Simulation summary

DFT-r2SCAN gives Zr3CoCu2 in Cmmm a bandwidth of hyperbolic dispersion of 0.00 eV and an average interband contribution to Im(ε) in the 800–2500 nm range of 33.

r²SCAN shifted to the HSE06 gap predicts that BaBeNpN3 in P-1 has a theoretical absorption onset relative to the band gap of 0.37 eV, a direct optical absorption onset E_onset at 10 μm⁻¹ of 2.54 eV, a direct contribution to the absorption coefficient at 589 nm of 0.00 per μm and a theoretical maximum power conversion efficiency of a 0.5 μm thick solar cell from direct absorption of 14.2 %.

r²SCAN+rVV10 predicts that potassium tetrasulfide in I-42d has a ΔE(VB1–VB2) of 0.00 eV.

DFT-r2SCAN predicts that U4RuPt in P1 has a worst-axis ρ_0λ of 33.8 ×10⁻¹⁶ Ω m².